First-principles data

Compound  Symmetry  System  Theory  Remark  Result
bare CoSi2(111), ending in a Si-Co-Si trilayer  -  surface Co atom (bonded to 7 Si, and to Si of the adsorbate; 0.5 Å below the adsorbate-free surface's top heavy atom) beside reacted SiH3(NMe2) (split into C2H8NSi (on Co and Si) and H (on Co and Si)), coverage 0.91 per nm²  r²SCAN on r²SCAN+rVV10 geometries  other products may be lower  ground-state Bader charge of Co -1.19 e; atoms-in-molecules (AIM) charge on Co with the core vacancy present and its charge counted -0.88 e
interstitial Zn impurity in carbon-doped silicon oxide (SiCOH) with 2 CH3 per 3 Si  -  averaged over the lowest-energy site in each cell  DFT (r2SCAN)  not checked against measurements; the glass is a bond-switching model  charge-state transition level (2+/0) referenced to the VBM 2.08 eV
the aqueous cleavage of the B-O bond of B(OH)2-OSi(OH)3 (a cluster model of borosilicate glass) by water (helped by HF)  -  3 further explicit waters, etchant at 1 mol/L, associative path  PBE0-D3(BJ)/SMD//B3LYP-D4  this method missed its lab check  relative Gibbs energy of the pre-reactive complex (25 °C, separated reactants as zero) 13.5 kJ mol⁻¹; Gibbs free energy of the first transition state (B-O bond formation) relative to the separated reactants at 25 °C 52.6 kJ mol⁻¹; free energy ΔG of the reaction intermediate referenced to infinitely separated reactants (adduct, 25 °C) 40.5 kJ mol⁻¹; ΔG_TS2 (B-O breaking + 3 H transfers, T = 25 °C, relative to the free reactants) 51.7 kJ mol⁻¹; ΔG of the product complex vs. separated reactants (25 °C) 17.4 kJ mol⁻¹
HfO2  P4_2/nmc  tantalum incorporated on the hafnium sublattice (Ta_Hf)  DD-RSH-CAM  this charge state isn't settled  r_min(Ta–O), charge state q = +1 1.93 angstrom; tantalum displacement from the lattice site in the +1 charge state 0.00 angstrom; r_min(Ta–O), charge state q = 0 2.01 angstrom; tantalum displacement from the lattice site in the 0 charge state 0.01 angstrom; r_min(Ta–O), charge state q = -1 2.14 angstrom; tantalum displacement from the lattice site in the -1 charge state 0.00 angstrom
bilayer of a-Al2O3 on top of a-InGa3Zn2O8  -  mean line of the regular Ga atoms inside the amorphous InGa3Zn2O8 in a stack  PBEsol on HSE06 geometries  one small model of the interface  SD of the initial-state Ga 2p CLS over atomic sites 0.25 eV
amorphous Al2O3 surface with an OH density of 7.2 nm⁻²  -  MoO2Cl2 adsorbed on a full inhibitor layer of ethanethiol (bound by EtSH + OH* → C2H5S* + H2O; 4.5 per nm²), surface cell area 1.11 nm²  r²SCAN+rVV10  one patch of a glass that a learned potential made; the slab has a lower form  nearest-neighbour distance from the molecule's Cl to surface H 2.09 angstrom; shortest Mo–S distance between the molecule and an inhibitor (Mo in the molecule, S in the inhibitor) 2.78 angstrom; h(Mo) of the precursor above the uppermost heavy atom of the unperturbed layer 0.3 angstrom; sum of the Bader net atomic charges over the adsorbed molecule -0.18 e
β-Si3N4(0001) with 6.0 OH and 6.0 NH per nm²  -  reaction Ru(tmm)(CO)3 → Ru(tmm)(CO)2* + CO (Ru(tmm)(CO)3 = tricarbonyl(trimethylenemethane)ruthenium), 1.50 nm² cell  ωB97M-V//r²SCAN+rVV10  r2SCAN+rVV10 missed its lab check on barriers; the slab has a lower form  E_a from the adsorbed state 1.74 eV; ΔE_TS (vs. separated reactants) 1.04 eV
the reaction Al(CH3CH(CH2)CH3)3Cl* + TaCl4* → Al(CH3CH(CH2)CH3)2Cl* + Ta(CH3CH(CH2)CH3)Cl4* on Al-terminated Al3Ta(110)  -  -  RPBE//rev-vdW-DF2  this method puts whole depositions too far uphill; the program warned about an electronic state; a pose with a barely broken bond is lower  Δ_rE for separately adsorbed species 0.65 eV